First-principles data

r2SCAN meta-GGA gives amorphous Ta54Ti28Si18 oxide (remark: a learned potential made the glass) a static relative permittivity ε_r of 15.661. r2SCAN meta-GGA gives amorphous Si91Al9 oxynitride with 47% N (remark: a learned potential made the glass) a static relative permittivity ε_r of 6.456.